First-principles data

With rev-vdW-DF2, we obtain for Mo/Si-terminated tetragonal MoSi2(110) with adsorbed cyclo[CH(SiI3)CHCHCHCH] (remark: some starts fell apart, so it may be short-lived) a shortest I-Mo distance (adsorbate I, surface Mo) of 2.82 Å, a shortest bond from adsorbate Si to surface Si of 2.58 Å, a longest iodine-silicon bond length in the adsorbate of 2.78 Å, a length of the Si–C bond in the adsorbed state of 1.98 Å and a largest C-C bond length inside the adsorbate of 1.49 Å.